DFT results

DFT (PBEsol) predicts that AlGaPd2Co2Mn2 (P-4m2, no. 115) has a N(E) within ~0.2 eV of E_F of 0.416 states/eV per atom, a degree of spin polarisation around E_F of 2.67 %, a Hill shear modulus of 71.04 GPa, an E_VRH of 188.6 GPa, an elastic constant C11 of 306.6 GPa and an elastic constant C12 of 79.01 GPa.

PET-MAD-S 1.6 (machine-learned potential) predicts that MoW5Nb (Fmm2, no. 42) (biaxial ε_∥ = +2.25%, (001) plane) has a mean atomic volume of 17 Å³ per atom.